Computed values

Task: estimate the TASK on r2SCAN geometries result for C-substituted cubic BN (F-43m) ([C] = 5.3×10²¹ cm⁻³, 6.25% of N sites) (periodic neutral impurities, r2SCAN lattice of the undoped host, spin-orbit coupling neglected) (remark: the same calculation in HSE06 missed its lab check).
Answer: calculated change in the band gap on doping (between the host-like band edges) -0.373 eV

Task: estimate the DFT-r2SCAN result for GaN (hexagonal, P63mc) with 2.78% Sc occupancy on the Ga site (1.2×10²¹ cm⁻³) (periodic neutral impurities, r2SCAN lattice of the undoped host, spin-orbit coupling neglected) (remark: the same calculation in HSE06 missed its lab check).
Answer: calculated change in the band gap on doping (between the host-like band edges) 0.109 eV